Calculated properties

1. TaNbC2 (P-6m2): GGA-PBE average volume per atom 13.2 Å3/atom
2. ScAlCO (R-3m): HSE06 calculated smallest direct gap 2.412 eV
3. fluorite-type PtAl2, ε_biax = +1% in the (001) plane: MACE-MPA-0 (machine-learned potential) (remark: without LO-TO splitting) highest Γ-point phonon frequency 289 cm⁻¹
4. Sr2HfPbO6 (Fm-3m), external pressure of 5 GPa: LDA incompressibility 191 GPa
5. TaWReP3 (Cm): PET-OMAD-S (machine-learned potential) (remark: without LO-TO splitting) highest Γ-point phonon frequency 433 cm⁻¹
6. InBN2 (R3m): GGA-PBEsol (remark: without LO-TO splitting) highest Γ-point phonon frequency 1152 cm⁻¹
7. PdCuIn (P3m1): GGA-PBEsol ΔH_f -0.20 eV atom⁻¹
8. Hf2CO2 (I-4m2), at 3 GPa: GGA-PBEsol average volume per atom 13.8 Å3/atom
9. WSeTe, atomically thin sheet: CHGNet 0.3.0 (machine-learned potential) (remark: without LO-TO splitting) highest Γ-point phonon frequency 236 cm⁻¹
10. Fe3Ag2TeO8 (P-1): PBE+U total magnetic moment per atom 0.29 μB per atom
11. Sr2AlTaO6 (P4/mmm), [100] axis strained uniaxially by -1%: PET-MAD-S 1.6 (machine-learned potential) average volume per atom 11.9 Å3/atom
12. BiSbTe3, sheet: HSE06@PBE ionisation energy 5.31 eV